r2SCAN+rVV10//rev-vdW-DF2 predicts that the elementary step SiHI₂* → SiHI* + I* on the Si-terminated (210) surface of HfSi (cell with b < c < a) (remark: not checked against measurements; an adsorbate has partly split) has an energy of reaction with all species adsorbed separately of -0.30 eV.